{"formula": "Al(CH3CH(CH2)CH3)(CH3CH(CH3)O) adsorbed on Al-terminated Al3Ti(110)", "xc": "rev-vdW-DF2", "shortest bond from adsorbate Al to surface Ti [Å]": 2.72, "shortest bond from adsorbate Al to surface Al [Å]": 2.82, "shortest bond from adsorbate O to surface Al [Å]": 1.89, "Al-C bond length within the adsorbate [Å]": 2.00, "longest C-C bond length within the adsorbate [Å]": 1.54, "Al-O bond length within the adsorbate [Å]": 1.88}